First-principles data

Formula, Space group, Functional, Size of the Sr NMR quadrupolar coupling C_Q [MHz], Highest ν_NQR(Sr) [MHz], V_zz at the Cu nucleus [×10²¹ V/m²], (V_xx − V_yy)/V_zz at the Cu site, Size of the Cu NMR quadrupolar coupling C_Q [MHz], Highest ν_NQR(Cu) [MHz]
CsSrCuI₄ (cesium strontium copper iodide), "P2₁/m, no. 11", r2SCAN+rVV10, 29.1, 4.62, 0.53, 0.93, 2.85, 1.62